Computed values

Zr₄O₅N₂ in Fmm2, temperature: 300 by r2SCAN meta-GGA → κ_L along c at 300 K (r2SCAN-BTE) 4.03 W m-1 K-1
Th3As4 in I-43d, temperature: 300 by r2SCAN meta-GGA → κ_L along c at 300 K (r2SCAN-BTE) 3.26 W m-1 K-1 [experimental value: thermal conductivity = 5.44 W/(m K)]
Al₂SiTe in I4̄2d, temperature: 300 by r2SCAN+rVV10 → κ_L along c at 300 K (r2SCAN-BTE) 14.94 W m-1 K-1
ZnGaPS in R3m, temperature: 300, grain: 20 by r2SCAN meta-GGA → κ_L along c at 300 K (r2SCAN-BTE) 20.31 W m-1 K-1
MgZn2O3 in Cmc21, temperature: 300 by r2SCAN meta-GGA → κ_L along c at 300 K (r2SCAN-BTE) 30.26 W m-1 K-1, r2SCAN isotope effect P = (κ_pure − κ_nat)/κ_nat on the lattice thermal conductivity at 300 K 6.3 %
AlTe in P63/mmc, temperature: 300 by r2SCAN+rVV10 → κ_L along c at 300 K (r2SCAN-BTE) 1.78 W m-1 K-1
GePoO₄ in I4₁/a, temperature: 300 by r2SCAN meta-GGA → κ_L along c at 300 K (r2SCAN-BTE) 2.92 W m-1 K-1
MgSi8C8 in R-3m, temperature: 300 by r2SCAN meta-GGA → κ_L along c at 300 K (r2SCAN-BTE) 48.35 W m-1 K-1
anatase hafnium dioxide, temperature: 300 by r2SCAN meta-GGA → κ_L along c at 300 K (r2SCAN-BTE) 9.79 W m-1 K-1, phonon thermal conductivity divided by linear expansion coefficient at 300 K from r2SCAN 9.56 MW/m [experimental value: HfO2 (monoclinic, P21/c): thermal conductivity = 1.67 W/(m K) (311 K)]
RuBe₃AlB in R3m, temperature: 300, grain: 20 by r2SCAN+rVV10 → κ_L along c at 300 K (r2SCAN-BTE) 32.72 W m-1 K-1
KAl₂GeAs in P3̄m1, temperature: 300 by r2SCAN+rVV10 → κ_L along c at 300 K (r2SCAN-BTE) 2.37 W m-1 K-1
AgAlSe2 in P212121, temperature: 300 by r2SCAN+rVV10 → κ_L along c at 300 K (r2SCAN-BTE) 0.33 W m-1 K-1